First-principles data

formula & space group & method & remark & lowest zone-center optical phonon frequency (negative if imaginary) [1/cm] \\
\hline
FeCo2Pt5Ni2 & P2/m, #10 & EAM (force field) & - & 43.90 \\
RbLiRuF6 & P312, #149 & SevenNet-0 (machine-learned potential) & - & 56.34 \\
TiCo2NiSi2 & Pmn21 & PBEsol & - & 86.05 \\
Au2In2SnBi & R3m & PET-OMat-S (machine-learned potential) & - & 22.97 \\
RuRh3 & I4/mmm & PET-OMat-S (machine-learned potential) & - & 159.0 \\
Mg4RhNi & I422, #97 & MACE-MPA-0 (machine-learned potential) & - & 75.75 \\
VSn2Se6 & R-3 & rVV10 & not the ground state; doubtful & -78.09 \\
SrMgIrO6 & P312, #149 & PBEsol & - & 108.0 \\
Hf4AuZnN2 & P-6m2 & PET-MAD-S 1.6 (machine-learned potential) & - & 43.74 \\
Sc4ZrN5 & Immm, #71 & PBEsol & - & 162.9 \\
Pd2Au2AgCu2 & C2/m, #12 & PET-OMat-S (machine-learned potential) & - & 69.17 \\
Ti4AuC2As & P-6m2, #187 & PBEsol & - & 65.74 \\
Hf5S8Se2 & C2/m & rVV10 & - & 41.13 \\
YSeF & P4/nmm, #129 & PBEsol & - & 98.53 \\
Zr4TiZn5 & P4/mmm, #123 & PET-OMAD-S (machine-learned potential) & - & 62.68 \\
Zr2PtNi2 & P4/mbm, #127 & MACE-MPA-0 (machine-learned potential) & - & 70.01 \\